Calculated properties

With optB88-vdW//rev-vdW-DF2, we obtain for H loss from SiH4* to give SiH3* and H* on the Si-terminated (10-12) facet of TaSi2 already carrying 17.7 Ta adatoms per nm² (lateral cell area: 1.53 nm²) (remark: the same calculation in rev-vdW-DF2 missed its lab check on clean surfaces' barriers; an adsorbed state may be short-lived; it may split as it lands; the layer has a lower arrangement that the search missed) a forward activation barrier from the adsorbed reactant of 0.14 eV.
Calculations on an unsupported (001) nanosheet comprising 6 cationic layers of m-ZrO2 (P21/c) (2x1 cell, bare film, Ti-doped at 1 Zr sites, cell area 54 Å², dopants in the 2nd cation layer) with r2SCAN+rVV10 (remark: not checked against measurements; the k-mesh can miss a band edge) yield an E_vac − E_VBM at the surface closest to the dopants of 8.10 eV, an IE (face away from the dopants) of 8.07 eV, an E_vac − E_CBM at the surface near the dopants of 4.59 eV, an electron affinity of the far surface of 4.56 eV and a calculated band gap (counting any surface states) of 3.51 eV.
Calculations on a defect pair of a gallium dopant on a silicon site and a tin dopant on a silicon site in alpha-quartz silicon dioxide (charge 0, spin 1/2, about C1 symmetry, nucleus: O with 1 Si at 1.59 Å and 1 Ga at 1.75 Å, 2.78 Å from the atom with the most spin) with r2SCAN on HSE06 geometries yield a ¹⁷O quadrupolar coupling constant CQ of -4.97 MHz and a site spin magnetisation (Voronoi-cell integration) of 0.045 electrons.
Calculations on the cleavage of AlI3* into AlI2* and I* on the (110) face of Al/Ni-terminated NiAl predosed with 2.4 acac per square nanometre (1.64 nm² cell, acac: acetylacetonate) with r2SCAN+rVV10//rev-vdW-DF2 (remark: the same calculation in rev-vdW-DF2 missed its lab check on clean surfaces' barriers; the saddle has no imaginary mode on a rigid slab; DFT didn't follow the whole path) yield an ETS relative to the gas-phase reactant of -1.70 eV.
With HSE06, we obtain for a defect pair of a scandium dopant on a silicon site and a carbon self-interstitial in 4H-silicon carbide (minimum-energy configuration at every charge state) (remark: not checked against measurements) a (+1/0) charge transition level above the VBM at -1.5% hydrostatic volume change of 1.600 eV, a (+1/0) charge transition level above the VBM at +1.5% hydrostatic volume change of 1.592 eV, an ε(+1/0) − E_VBM at -2% biaxial (001) strain of 1.509 eV, an ε(+1/0) − E_VBM at +2% biaxial (001) strain of 1.565 eV, a Fermi level above EV at which the stable charge state changes between +1 and 0, for the lowest-energy defect orientation at -1% strain under uniaxial stress along [100] of 1.499 eV and a Fermi level above EV at which the stable charge state changes between +1 and 0, for the lowest-energy defect orientation at +1% strain under uniaxial stress along [100] of 1.561 eV.
Calculations on the band of the antisymmetric N-H stretch of weakly hydrogen-bonded NH2 bonded to Si (2 modes per cell) at the reacting site after the step N-H* + HfBr4 → N-HfBr3* + HBr on β-Si3N4(0001) surface terminated with 6.0 NH2 and 6.0 NH per nm² (A_cell = 1.5 nm²) with PBEsol (remark: such values missed their lab check in r2SCAN+rVV10; the product may have lower forms) yield a harmonic freq. (intensity-weighted avg.) of 3483 cm⁻¹.
With r²SCAN, we obtain for interstitial Ta at the perfect 60° dislocation in Si (Fd-3m) (Burgers vector 1/2⟨110⟩, line along ⟨110⟩, glide plane (111), core structure: glide set, with a 5/7 ring and its core atoms paired along the line, one defect per 15.4 Å of line) a Ta nearest-neighbour distance at the dislocation core (q = +1) of 2.43 Å, a Löwdin atomic charge of Ta at the dislocation core (defect charge state +1) of 0.26 e, a separation between the most favourable binding site and the centre of the dislocation core in charge state +1 of 3.8 Å and an excess Voronoi volume, in the undecorated dislocation core, of the lowest-energy site for defect charge +1 of 1.0 %.
With CCSD(T)//ωB97X-D3(BJ), we obtain for the gas-phase dissociative ionization e⁻ + Mg(OH)(OtBu) → Mg(OtBu)⁺ (rearranged) + OH + 2 e⁻ (remark: not checked against measurements) a thermochemical onset at 0 K of 11.78 eV.